According to optPBE-vdW, Li2PbGeTe2SSe in Cm has a mixing energy relative to Li2PbGeS3Se and Li2PbGeTe3Se in the Cm structure of 12.62 meV atom⁻¹.